DFT results

α-quartz SiO2, P at the O position, charge +1, spin 1, about C1 symmetry, nucleus: Si with 3 O at 1.58 to 1.60 Å and 1 P at 2.21 Å, 2.21 Å from the atom with the most spin / HSE06 (remark: the ground state is unsure; the isotropic part lacks core polarization) / ²⁹Si Fermi contact term: -5.29 MHz / axial spin-dipolar term b of the ²⁹Si A-tensor (A∥ = a_iso + 2b): -1.98 MHz
low-density amorphous structure of InGaZnO4 at 4.75 grams per cubic centimetre, O atom (neighbours In at 2.09 Å (which has 4 O), In at 2.13 Å (4 O), Zn at 2.15 Å (4 O), Zn at 2.16 Å (4 O); 2.55 Å from the defect) at an O vacancy (charge +1; the missing O was bonded to 2 In and 1 Ga; nearest metals Ga at 1.7 Å, In at 2.0 Å, In at 2.3 Å, Ga at 3.3 Å and Zn at 3.8 Å) / r2SCAN (remark: not checked against measurements; a learned potential made the glass; this form is never the stable one in HSE06) / contact hyperfine parameter for O-17: -46.8 MHz / smallest-magnitude principal component of the oxygen-17 hyperfine interaction: -34.8 MHz / principal ¹⁷O hyperfine coupling constant of intermediate magnitude: -35.3 MHz / oxygen-17 principal hyperfine parameter A of largest magnitude: -70.3 MHz
wurtzite AlN with Sc on 16.7% of the cation sites, (0001) film at -1% biaxial strain, one quasi-random Al40Sc8N48 cell, single domain / r2SCAN+rVV10 (remark: not checked against measurements) / elastic modulus C11: 366 GPa / elastic modulus C12: 158 GPa / elastic modulus C13: 128 GPa / elastic modulus C33: 313 GPa / elastic modulus C44: 105 GPa
gas-phase dissociation InH3(PMe3) → InH3 + PMe3 / B2GP-PLYP-D3(BJ)//ωB97X-D3(BJ) (remark: not checked against measurements) / BDE(0 K): 0.95 eV
adsorbate-free Mo (110) facet, In atom (in CH3In; bonded to C, and to 4 Mo of the surface) of reacted InMe3 (split into CH3In (on Mo) and 2 × CH3 (on Mo)), coverage 0.89 per nm² / RPBE ΔSCF on r2SCAN+rVV10 geometries (remark: not checked against measurements; other products may be lower) / core-level In 3d5/2 binding-energy shift (relative to In bonded to 3 C in gaseous InMe3, after adding the adsorbate-free surface's work function): -2.45 eV
F on O's site in amorphous In-Ga-Zn oxide (In:Ga:Zn = 3:1:2), at an O site originally bonded to Zn at 1.94 Å, Ga at 1.95 Å, Zn at 2.06 Å, In at 2.24 Å, Fermi level at the conduction band minimum, against ½F2 and ½O2 / HISS (remark: a learned potential made the glass; not checked against measurements; one site in one model; may include the glass's own relaxation) / E_form, charge state +1: -0.24 eV
free-standing (101) slab of tetragonal (P42/nmc) HfO2 with 6 cation layers, indexed on a 3.6 × 3.6 × 5.2 Å cell, bare, doped with 1 Nb for Hf and 1 N for O per 45 Å² cell, dopants in the second cation layer / r2SCAN+rVV10 (remark: not checked against measurements; the doped film is only metastable) / nearest Nb–N separation: 1.89 Å / avg. bond-vector change (far from dopants): 0.02 Å
bixbyite In2O3 [Ia-3, no. 206], Re at the In position, in its lowest form at each charge / r2SCAN (remark: not checked against measurements) / V_rel (q = +2, EF = VBM): -2.6 Å³ / V_rel (q = +2, EF = CBM): 8.2 Å³
zinc-blende InP, Si at the P position, charge -1, no free-carrier scattering / r2SCAN + T-matrix and Boltzmann transport (remark: this method missed its lab check on dopants that give free carriers; the defect's scattering is probably a little low; the change in the bonds probably reaches beyond the atoms calculated) / concentration of defects at which the phonon thermal conductivity at 300 K falls by 10%: 3.2e+19 cm^-3 / concentration of defects at which the phonon thermal conductivity at 300 K falls by 50%: 5.4e+20 cm^-3
diamond cubic Si, pair made of substitutional N and substitutional Au, charge +1, spin 1/2, about C1 symmetry, nucleus: N with 3 Si at 1.85 to 1.86 Å, part of the defect, 4.39 Å from the atom with the most spin / DD-PBE0 on HSE06 geometries / a_iso(¹⁴N): 0.08 MHz / ¹⁴N anisotropic hyperfine constant b (A∥ = a + 2b): 0.37 MHz / CQ(¹⁴N): -2.90 MHz / N↑ − N↓ in the atom's Voronoi cell: 0.007 electrons
amorphous Ta2O5 film surface with an areal OH density of 4.7/nm², reaction O-H* + HfCp2Me2 → O-Hf(C5H5)2Me* + CH4 (HfCp2Me2 = bis(cyclopentadienyl)dimethylhafnium), 1.27 nm² cell, gas at 10 Pa / transition-state theory on optB88-vdW//r2SCAN+rVV10 (remark: r2SCAN+rVV10 missed its lab check on sticking probabilities; one patch of a glass that a learned potential made; the saddle covers only part of the step; the slab has a lower form) / Arrhenius activation energy of the reaction from the adsorbed state at 250 °C: 0.30 eV / log10 of the forward rate constant from the adsorbed state (s⁻¹) at 250 °C: 9.6 / base-10 logarithm of the reverse rate coefficient in s⁻¹ at 250 °C: -9.8 / log10 of the reactive sticking coefficient at 250 °C: 0.0
reaction Ru(dmbd)(CO)3* → Ru(CH3C(CH)C(CH2)CH3)(CO)3* + H* on Ru(0001) precovered with 5.0 O per nm², 1.59 nm² cell, dmbd: 2,3-dimethylbutadiene / rev-vdW-DF2 (remark: this method missed its lab check on clean surfaces' barriers) / activation energy from the adsorbed reactant: 0.97 eV / Ea,app (from the gas-phase reactant): -2.05 eV
ZnSe [F-43m, no. 216], APB on (110), after sliding sideways from the ideal structure, with 2×10²⁰ free holes per cm³ / LDA on r2SCAN geometries (remark: not checked against measurements) / planar fault energy: 1760 mJ/m²
In-Zn-O in the amorphous phase (In:Zn at. ratio 1:3), O atom (bonded to 1 In and 3 Zn at 1.88 to 2.28 Å), defect-free, quenched sample 3 / r2SCAN with semicore states (remark: such values missed their lab check; a learned potential made the glass) / ¹⁷O quadrupole coupling C_Q (eQV_zz/h): 2.99 MHz
(-111)-oriented monoclinic ZrO2 after surface hydroxylation (4.5 × 10¹⁴ OH/cm² in bridging sites), surface O atom (bonded to Zr, and to Si of the adsorbate; accepting an H bond from O; 0.4 Å above the adsorbate-free surface's top heavy atom) beside the adsorbed product of the step O-H* + SiCl4 → O-SiCl3* + HCl, coverage 0.75 per nm² / HSE06 ΔSCF on r2SCAN+rVV10 geometries (remark: its lab check passed, but had no case like this; the product may have lower forms) / O 1s BE (vs. E_vac of the adsorbate-free surface, one-point calibration to experiment): 535.56 eV / O 1s relative binding energy (substrate line set to zero): 0.92 eV
Si-terminated IrSi(011) bearing a CO adlayer (axes b < a < c), 1.57 nm² cell / rev-vdW-DF2 (remark: the surface itself rearranges; a forced packing, past saturation) / surface work function at 14.0 adsorbates/nm²: 5.05 eV / average Bader charge per adsorbate at a coverage of 14.0 nm⁻²: -0.33 e